First-principles data

| crystal | space group | theory | result |
|---|---|---|---|
| monoclinic Cm2SCl4 | No. 15 | r²SCAN | centroid of the occupied Cl 3p PDOS (E_VBM = 0) -2.42 eV |
| Ni2SnSe3 | R-3m | r2SCAN+rVV10 | ħω_p (intraband, unscreened) 3.60 eV; lowest of the three principal unscreened plasma energies 3.49 eV; energy of the lowest-lying plasmon 19.17 eV; plasmonic quality factor −ε_1/ε_2 at 633 nm 0.16; solar absorptance α_s (opaque) 42 %; VLT (10 nm film) 23 % |